r2SCAN predicts that CaBeTeO5 (C2/c) has a mean Bader charge (Ca) of 1.63 e, a mean Bader charge (Be) of 1.77 e, a mean Bader charge (Te) of 3.52 e and a mean Bader charge (O) of -1.38 e.
r2SCAN gives Al₂Pt₅Sc (I4/mmm) a mean Bader charge (Sc) of 1.73 e, a mean Bader charge (Pt) of -1.24 e and a mean Bader charge (Al) of 2.24 e.
r2SCAN+U gives Na₂NpO₆Sr₂ (C2/m) a mean Bader charge (Na) of 0.88 e, a mean Bader charge (Sr) of 1.59 e, a mean Bader charge (Np) of 2.72 e and a mean Bader charge (O) of -1.28 e.
r2SCAN predicts that Sc₄Sn₃ (I4̄3d) has a mean Bader charge (Sc) of 1.45 e and a mean Bader charge (Sn) of -1.94 e.
r2SCAN predicts that Na5CoO2S (P4/mmm) has a mean Bader charge (Na) of 0.84 e, a mean Bader charge (Co) of 0.28 e, a mean Bader charge (O) of -1.41 e and a mean Bader charge (S) of -1.67 e.
r2SCAN+U predicts that K3Cu2MgF9 (Pmmm) has a mean Bader charge (K) of 0.89 e, a mean Bader charge (Cu) of 1.46 e, a mean Bader charge (Mg) of 1.79 e and a mean Bader charge (F) of -0.82 e.
r2SCAN gives LaRuPd2Al4 (R-3m) a mean Bader charge (La) of 1.35 e, a mean Bader charge (Ru) of -2.59 e, a mean Bader charge (Pd) of -2.21 e and a mean Bader charge (Al) of 1.42 e.
r2SCAN predicts that Ge₇V₁₀ (P3̄1m) has a mean Bader charge (V) of 0.85 e and a mean Bader charge (Ge) of -1.22 e.
r2SCAN gives AgFe₂Sc₆ (Immm) a mean Bader charge (Sc) of 1.14 e, a mean Bader charge (Fe) of -2.19 e and a mean Bader charge (Ag) of -2.43 e.
r2SCAN gives Co₂Hf₂In₅Zr₂ (P2/m) a mean Bader charge (Hf) of 1.37 e, a mean Bader charge (Zr) of 1.26 e, a mean Bader charge (Co) of -1.33 e and a mean Bader charge (In) of -0.52 e.
r2SCAN predicts that Ag₄Ga₃La₂Mg (P4̄m2) has a mean Bader charge (La) of 1.55 e, a mean Bader charge (Mg) of 1.44 e, a mean Bader charge (Ag) of -0.94 e and a mean Bader charge (Ga) of -0.26 e.
r2SCAN predicts that Pd5AuAs (P4/mmm) has a mean Bader charge (Pd) of -0.01 e, a mean Bader charge (Au) of -0.22 e and a mean Bader charge (As) of 0.29 e.